Calculated properties

Compound & Space group & Functional & net magnetic moment μ [μ_B/atom] \\
\hline
As1 K2 Li3 Te1 & R-3m & DFT-r2SCAN & 0.00 \\